DFT results

Q: What does rSCAN give for Cs2CdSeSO6 (R3m) (remark: doubtful: it includes the strain energy of another functional's geometry)?
A: The E_f is -1.50 eV/atom.

Task: estimate the DFT (PBE) result for a two-dimensional crystal of ordered TaSnSe1.5S2.5 (remark: doubtful: it includes the strain energy of another functional's geometry).
Answer: E_f -0.63 eV/atom